First-principles data

According to GGA-PBEsol, SnCdS2 [R-3m] (on the lattice of SnGeS2) has a nearest-neighbor distance averaged over all atoms of 2.739 Å and an average distance from the Cd site to its 6 nearest neighbors of 2.706 Å.
At the GGA-PBEsol level, Pb2HfZrO6 [P4mm] (+1.6% biaxial strain in the (110) plane, other dimensions held) shows an E(ε) − E(0) of 6.628 meV per atom and a mean in-plane normal stress in the tension-positive convention of 4.776 GPa.
According to GGA-PBE, Pt$_3$Al$_3$BC [Amm2] has a volume of 14.9 Å³/atom.
According to MACE-MPA-0 (machine-learned potential), NiCd2ZnSe4 [Pm] (remark: without LO-TO splitting) has a highest-frequency Γ mode without LO–TO splitting of 201 cm⁻¹.
According to GGA-PBE, Sn$_2$CSi [P3m1] (under uniaxial strain of +2.4% in the [0001] direction) has an average transverse strain of -0.554 %.
At the GGA-PBE level, CaAl$_2$ZrO$_6$ [R32] (P = 1.5 GPa) shows a direction-averaged hole mass m$_h$ (harmonic mean) of 0.969 mₑ.
At the GGA-PBE level, RuFe2Ni [P4/mmm] (remark: doubtful) shows a volume of 12.3 Å³/atom.
At the PBE+D3(BJ) level, HgNSe$_3$ [C2/m] shows a heat of formation of 0.44 eV atom⁻¹.